r²SCAN gives Y(CH3ON)2(HCO2)3 (space group No. 5) a rms displacement along one axis at 298 K (N) of 0.174 Å, a rms displacement along one axis at 298 K (H) of 0.253 Å, a rms displacement along one axis at 298 K (Y) of 0.094 Å, a rms displacement along one axis at 298 K (C) of 0.142 Å and a rms displacement along one axis at 298 K (O) of 0.145 Å.

r²SCAN predicts that Ca(N3)2 (space group No. 70) (at 300 K) has a four phonon percent of heat carrying phonons scattering of 10 and a tunnelling percent of conductivity of 16.

r²SCAN predicts that the Cr-Rh-Ga compound CrRh6Ga (space group No. 123) has a mean spins by Hirshfeld partitioning (Cr) of 2.25 μB.

r2SCAN with spin–orbit coupling gives p-type carriers in lanthanum copper silicide (LaCuSi) (space group No. 194) (remark: The undoped crystal's own electrons and holes change the coefficient by 10 μV/K or more up to 10²¹ per cm³ at 300 K, up to 10²¹ at 600 K and up to 10²¹ at 900 K, and the second set's often at heavier doping and lower temperature too. Those values, of which some even have their sign reversed, hang on the overlap, and on giving electrons and holes the same relaxation time. r2SCAN can close a real gap. HSE06 gives these bands no gap) a Seebeck coefficient at 600 K (doping 1e+18 per cm³) of -15 μV/K, a Seebeck coefficient at 600 K (doping 1e+19 per cm³) of -15 μV/K, a Seebeck coefficient at 600 K (doping 1e+20 per cm³) of -14 μV/K and a Seebeck coefficient at 600 K (doping 1e+21 per cm³) of -6 μV/K.

r2SCAN+rVV10 and r2SCAN gives TeSe3O (space group No. 1) a hole polaron mass of 1.6 m_e.

r2SCAN+rVV10 with HSE06 band edges gives Co(0001) on an α-cristobalite-type SiO2(111) substrate an electron barrier of 2.67 eV.

r2SCAN with spin–orbit coupling gives free carriers (electrons) in C12H2AgBr2N4 (space group No. 2) (remark: The undoped crystal's own electrons and holes change the coefficient by 10 μV/K or more up to 10¹⁸ per cm³ at 300 K, up to 10²⁰ at 600 K and up to 10²⁰ at 900 K, and the second set's often at heavier doping and lower temperature too. Those values, of which some even have their sign reversed, hang on the gap, and on giving electrons and holes the same relaxation time. r2SCAN usually makes a gap too narrow. HSE06 gives these bands a gap of 0.55 eV) a Seebeck coefficient at 600 K (doping 1e+19 per cm³) of -18 μV/K.

r²SCAN predicts that the Cr-Rh-Pd compound Cr2Rh6Pd (space group No. 12) has a Curie temperature of 432 K, a mean field temperature of 492 K, a Curie Weiss temperature of 492 K and a magnon bandwidth of 149 meV.

r²SCAN predicts that the Ba-Pt-Cu-Ga compound BaPt2CuGa4 (space group No. 166) has a field gradient Vzz (Pt) of 6.56 ×10²¹ V/m² and a field gradient's asymmetry (Pt) of 0.00.

r²SCAN gives the Zr-Ti-Nb compound ZrTiNb (space group No. 24) a states at the Fermi level of 1.65 per eV per atom.

r²SCAN gives TlLu(CO3)2 (space group No. 15) a rms displacement at 298 K (Tl, a) of 0.136 Å, a rms displacement at 298 K (Tl, b) of 0.119 Å, a rms displacement at 298 K (Tl, c) of 0.182 Å, a rms displacement at 298 K (Lu, a) of 0.085 Å, a rms displacement at 298 K (Lu, b) of 0.076 Å and a rms displacement at 298 K (Lu, c) of 0.105 Å.

r2SCAN with spin–orbit coupling gives Nb2Co2Au (space group P4/mbm) a magnetic anisotropy constant of -0.89 MJ/m³ and a magnetic anisotropy energy of -0.20 meV per magnetic atom.

r2SCAN+rVV10 gives XeF4(10-2) on BiScO3(010) an interface dipole of 2.23 eV.

r2SCAN with HSE06 band edges gives vanadium incorporated on the gallium sublattice in ordered Ga0.5Al0.5F3 (space group No. 148) a transition level above valence band (+2/+1) of 2.11 eV, a transition level below conduction band (+2/+1) of 6.82 eV, a transition level above valence band (+1/0) of 4.04 eV, a transition level below conduction band (+1/0) of 4.89 eV, a transition level above valence band (0/-1) of 7.36 eV and a transition level below conduction band (0/-1) of 1.57 eV.

r2SCAN+rVV10 gives mercury manganese telluride (HgMnTe2) (space group No. 160) a field gradient Vzz (Hg) of -6.51 ×10²¹ V/m², a field gradient's asymmetry (Hg) of 0.00, a quadrupole coupling size (Hg) of 60.9 MHz and a highest NQR line (Hg) of 30.5 MHz.

r²SCAN predicts that the Sc-Au-Sn compound ScAuSn (space group No. 186) has a field gradient Vzz (Au) of 3.32 ×10²¹ V/m² and a field gradient's asymmetry (Au) of 0.00.